Calculated properties

Task: estimate the transition-state theory on ωB97M-V//r2SCAN+rVV10 result for the reaction [C2H3O2]* + Ru(dmbd)(CO)3 → [C2H3O2]Ru(dmbd)(CO)2* + CO (Ru(dmbd)(CO)3 = tricarbonyl(2,3-dimethylbutadiene)ruthenium) at a full inhibitor layer of acetic acid (bound by AcOH + OH* → C2H3O2* + H2O; 3.4 per nm²), less one molecule per cell, on amorphous SiO2 surface with an OH density of 4.1 nm⁻² (1.45 nm² periodic slab, gas held at 10 Pa) (remark: not checked against measurements; an unconfirmed saddle; one patch of a glass that a learned potential made; the slab has a lower form; with estimated vibrations).
Answer: lg(r_net / s⁻¹) per site, competing pathways excluded, T = 150 °C -12.9, lg(r_net / s⁻¹) per site, competing pathways excluded, T = 250 °C -10.6 and lg(r_net / s⁻¹) per site, competing pathways excluded, T = 350 °C -8.9